DFT results

* C₂P₄O₄Se₃ (C2/c): r²SCAN+D3(BJ) average volume per atom 19.3 Å³ per atom
* BiInF6 (R-3): GGA-PBEsol (remark: doubtful: it relaxed to a cell whose proportions differ from the given one's by over 8%) bulk modulus B 10 GPa